clean monoclinic HfO2(-111) slab, intact adsorbed AlMe2(OiPr), coverage 0.76 per nm² by r2SCAN on r2SCAN+rVV10 geometries → shift of the vacuum level by the adsorbate (relative to the adsorbate-free surface) -0.30 eV
clean monoclinic ZrO2(-111) slab, intact adsorbed NH3, coverage 0.75 per nm² by r2SCAN on r2SCAN+rVV10 geometries → shift of the vacuum level by the adsorbate (relative to the adsorbate-free surface) -0.57 eV
α-cristobalite SiO2(101) surface with 4.9 Si-CH3 groups per nm², reacted RuO4 (turned into CH3O4Ru (with CH3 from the slab, on Si)), coverage 0.61 per nm² by r2SCAN on r2SCAN+rVV10 geometries (remark: other products may be lower) → shift of the vacuum level by the adsorbate (relative to the adsorbate-free surface) -0.24 eV
chlorinated α-Al2O3(0001), with 5.1 terminal Cl and 5.1 bridging OH per nm², adsorbed product of the step O-H* + Ti(OiPr)4 → O-Ti(OiPr)3* + iPrOH, coverage 0.73 per nm² by r2SCAN on r2SCAN+rVV10 geometries (remark: the product may have lower forms) → shift of the vacuum level by the adsorbate (relative to the adsorbate-free surface) -1.65 eV
beta-Si3N4 (0001) (clean surface), reacted SiH3(NiPr2) (split into C6H14NSi (on N and Si), H (on Si) and 2 × H (on N)), coverage 0.67 per nm² by r2SCAN on r2SCAN+rVV10 geometries (remark: the surface is metastable, as it has a lower form; other products may be lower) → shift of the vacuum level by the adsorbate (relative to the adsorbate-free surface) -0.65 eV
Cl/Si0.5Ge0.5(100)-(2×1) with two Cl per dimer, one on each atom, reacted N2O (split into N2 (with no bond to the surface) and O (on Si)), coverage 0.82 per nm² by r2SCAN on r2SCAN+rVV10 geometries (remark: one random arrangement of the alloy; other products may be lower) → shift of the vacuum level by the adsorbate (relative to the adsorbate-free surface) -0.01 eV